Calculated properties

zinc-blende AlSb
functional: diffusion Monte Carlo on cohesion (with LDA's fixed nodes, against r²SCAN+rVV10)
DMC correction to E<sub>coh</sub>: -0.16 eV atom⁻¹

Y<sub>2</sub>SeS<sub>2</sub> (Fddd, #70)
functional: diffusion Monte Carlo on cohesion (with LDA's fixed nodes, against r²SCAN)
DMC correction to E<sub>coh</sub>: 0.07 eV atom⁻¹

LiScO<sub>2</sub> (I4<sub>1</sub>/amd, #141)
functional: diffusion Monte Carlo on cohesion (with LDA's fixed nodes, against r²SCAN)
DMC correction to E<sub>coh</sub>: -0.04 eV atom⁻¹

Al3BC (P63/mmc)
functional: diffusion Monte Carlo on cohesion (with LDA's fixed nodes, against r²SCAN)
DMC correction to E<sub>coh</sub>: -0.11 eV atom⁻¹

Be15B2C7 (R3m)
functional: diffusion Monte Carlo on cohesion (with LDA's fixed nodes, against r²SCAN)
DMC correction to E<sub>coh</sub>: -0.32 eV atom⁻¹

Sc<sub>2</sub>CCl<sub>2</sub> (R-3m, #166)
functional: diffusion Monte Carlo on cohesion (with LDA's fixed nodes, against r²SCAN+rVV10)
DMC correction to E<sub>coh</sub>: -0.23 eV atom⁻¹

IO<sub>2</sub> (C2, #5)
functional: diffusion Monte Carlo on cohesion (with LDA's fixed nodes, against r²SCAN+rVV10)
DMC correction to E<sub>coh</sub>: -0.29 eV atom⁻¹

elpasolite Cs<sub>2</sub>LiYCl<sub>6</sub>
functional: diffusion Monte Carlo on cohesion (with LDA's fixed nodes, against r²SCAN+rVV10)
DMC correction to E<sub>coh</sub>: -0.01 eV atom⁻¹

K<sub>2</sub>NaIF<sub>2</sub> (P4/mmm, #123)
functional: diffusion Monte Carlo on cohesion (with LDA's fixed nodes, against r²SCAN)
DMC correction to E<sub>coh</sub>: 0.05 eV atom⁻¹

TeO3 (Pnma)
functional: diffusion Monte Carlo on cohesion (with LDA's fixed nodes, against r²SCAN)
DMC correction to E<sub>coh</sub>: -0.38 eV atom⁻¹

Sc<sub>2</sub>Se<sub>3</sub> (Fddd, #70)
functional: diffusion Monte Carlo on cohesion (with LDA's fixed nodes, against r²SCAN+rVV10)
DMC correction to E<sub>coh</sub>: -0.32 eV atom⁻¹

ZrI<sub>2</sub> (R3m, #160)
functional: diffusion Monte Carlo on cohesion (with LDA's fixed nodes, against r²SCAN+rVV10)
DMC correction to E<sub>coh</sub>: -0.05 eV atom⁻¹

low-cristobalite AlPO<sub>4</sub>
functional: diffusion Monte Carlo on cohesion (with LDA's fixed nodes, against r²SCAN)
DMC correction to E<sub>coh</sub>: 0.01 eV atom⁻¹

As2Se3 (P-3m1)
functional: diffusion Monte Carlo on cohesion (with LDA's fixed nodes, against r²SCAN+rVV10)
DMC correction to E<sub>coh</sub>: -0.24 eV atom⁻¹

LiBaBr<sub>3</sub> (Cmcm, #63)
functional: diffusion Monte Carlo on cohesion (with LDA's fixed nodes, against r²SCAN)
DMC correction to E<sub>coh</sub>: 0.00 eV atom⁻¹

RbPCl6 (R-3m)
functional: diffusion Monte Carlo on cohesion (with LDA's fixed nodes, against r²SCAN+rVV10)
DMC correction to E<sub>coh</sub>: -0.11 eV atom⁻¹

MgBe<sub>5</sub>P<sub>4</sub> (P2<sub>1</sub>/c, #14)
functional: diffusion Monte Carlo on cohesion (with LDA's fixed nodes, against r²SCAN)
DMC correction to E<sub>coh</sub>: -0.28 eV atom⁻¹

Sr2OIF (Cmme)
functional: diffusion Monte Carlo on cohesion (with LDA's fixed nodes, against r²SCAN+rVV10)
DMC correction to E<sub>coh</sub>: -0.15 eV atom⁻¹

BaBeO<sub>2</sub> (I4/mcm, #140)
functional: diffusion Monte Carlo on cohesion (with LDA's fixed nodes, against r²SCAN+rVV10)
DMC correction to E<sub>coh</sub>: -0.27 eV atom⁻¹

scheelite-type KIO<sub>4</sub>
functional: diffusion Monte Carlo on cohesion (with LDA's fixed nodes, against r²SCAN)
DMC correction to E<sub>coh</sub>: -0.11 eV atom⁻¹

ClF<sub>5</sub> (I4, #79)
functional: diffusion Monte Carlo on cohesion (with LDA's fixed nodes, against r²SCAN+rVV10)
DMC correction to E<sub>coh</sub>: -0.37 eV atom⁻¹

trigonal Mg<sub>3</sub>As<sub>2</sub>
functional: diffusion Monte Carlo on cohesion (with LDA's fixed nodes, against r²SCAN)
DMC correction to E<sub>coh</sub>: -0.13 eV atom⁻¹

Be<sub>11</sub>C<sub>4</sub>N<sub>2</sub> (P3m1, #156)
functional: diffusion Monte Carlo on cohesion (with LDA's fixed nodes, against r²SCAN+rVV10)
DMC correction to E<sub>coh</sub>: -0.41 eV atom⁻¹

Ca<sub>2</sub>Si (Fm-3m, #225)
functional: diffusion Monte Carlo on cohesion (with LDA's fixed nodes, against r²SCAN+rVV10)
DMC correction to E<sub>coh</sub>: -0.41 eV atom⁻¹

SrCaSi (Pnma)
functional: diffusion Monte Carlo on cohesion (with LDA's fixed nodes, against r²SCAN+rVV10)
DMC correction to E<sub>coh</sub>: -0.38 eV atom⁻¹

SrBrCl (Pnma, #62)
functional: diffusion Monte Carlo on cohesion (with LDA's fixed nodes, against r²SCAN+rVV10)
DMC correction to E<sub>coh</sub>: -0.18 eV atom⁻¹

Mg3Sb2 (P42/nmc)
functional: diffusion Monte Carlo on cohesion (with LDA's fixed nodes, against r²SCAN+rVV10)
DMC correction to E<sub>coh</sub>: -0.23 eV atom⁻¹

Be<sub>3</sub>P<sub>2</sub> (I-42d, #122)
functional: diffusion Monte Carlo on cohesion (with LDA's fixed nodes, against r²SCAN)
DMC correction to E<sub>coh</sub>: -0.31 eV atom⁻¹

NaBeAs (P6<sub>3</sub>/mmc, #194)
functional: diffusion Monte Carlo on cohesion (with LDA's fixed nodes, against r²SCAN+rVV10)
DMC correction to E<sub>coh</sub>: -0.27 eV atom⁻¹

Y<sub>2</sub>CBr<sub>2</sub> (P-3m1, #164)
functional: diffusion Monte Carlo on cohesion (with LDA's fixed nodes, against r²SCAN+rVV10)
DMC correction to E<sub>coh</sub>: -0.12 eV atom⁻¹